DFT results

Rh(111) with a single Rh adatom, prior to any reaction with the substrate / GGA-PBEsol (remark: the same calculation in r2SCAN+rVV10 missed its lab check) / binding energy against the free atom (positive if bound) 4.95 eV